compound  case  theory  remark  mean optical permittivity
Hf0.5Zr0.5O2:(Zn,W) in the polar Pca2₁ phase, on 3.12% and 3.12% of cation sites respectively  zero external stress, random alloy modelled by one Hf15Zr15ZnWO64 SQS  DFT (r2SCAN)  not checked against measurements  4.93